Calculated properties

[PBE] W-Ta-Mo compound W2TaMo (Ama2) (remark: doubtful: it includes the strain energy of another functional's geometry): excess enthalpy over a mechanical mixture of Ama2 WMo and Ama2 WTa = 10.21 meV per atom